Computed values

lithium manganese iron oxide (Li$_{2}$MnFeO$_{4}$) (P2), under uniaxial strain of +1.5% in the [010] direction / DFT-PBEsol (remark: doubtful) / unit-cell edge length c 4.065 angstrom / d$_{max}$ from Fe to its first coordination shell 2.133 angstrom
BaSrTiRuO$_{6}$ (P4mm), (110)-plane biaxial strain: -0.75% / CHGNet 0.3.0 (machine-learned potential) / atomic volume 13 A^3/atom
magnesium mercury zinc telluride (MgHg$_{3}$ZnTe$_{5}$) (Imm2), (100)-plane biaxial strain: -1.5% / DFT-PBEsol / total energy per atom referenced to zero strain 3.236 meV atom⁻¹ / direction-averaged in-plane stress σ$_{ip}$ (positive for tension) -1.033 GPa
SrPbTiSnO6 (P4mm), on the lattice of BaSrTiSnO6 / revTPSS / computed smallest direct gap 2.651 eV
sodium gold antimonide (Na$_{5}$AuSb$_{2}$) (R$\bar{3}$m) / MACE-MPA-0 (machine-learned potential) (remark: without LO-TO splitting) / maximum zone-center phonon frequency (no LO-TO splitting) 180 1/cm
RhIrAl2 (P4/mmm) / DFT-r2SCAN (remark: without LO-TO splitting) / maximum zone-center phonon frequency (no LO-TO splitting) 431 1/cm
tungsten molybdenum sulfide (W$_{2}$MoS$_{6}$) (P3m1), (0001)-plane biaxial strain: -1.5% / PBE0@PBE / computed energy band gap 2.2 eV
iridium antimonide (IrSb$_{3}$) (Im$\bar{3}$), under uniaxial strain of -2.4% in the [111] direction / DFT-HSE06 / computed energy band gap 0.7 eV
Si$_{2}$N$_{2}$O (Cmc2$_{1}$), under uniaxial strain of +1% in the [100] direction / DFT-PBE / d$_{max}$ from Si to its first coordination shell 1.743 angstrom / average Poisson strain -0.227 %
Pt-La-Zn compound Pt$_{2}$LaZn (P4/mmm) / PET-OMat-S (machine-learned potential) / elastic stiffness constant C$_{44}$ 24.96 GPa / VRH Poisson's ratio 0.397
titanium niobium carbide (TiNbC$_{2}$) (P4/mmm) / PET-OMat-S (machine-learned potential) / formation energy from the elements -0.7 eV atom⁻¹
ZrPdSn (F-43m), -0.75% biaxial strain in the (111) plane / DFT-PBEsol / total energy per atom referenced to zero strain 1.871 meV atom⁻¹ / direction-averaged in-plane stress σ$_{ip}$ (positive for tension) -1.862 GPa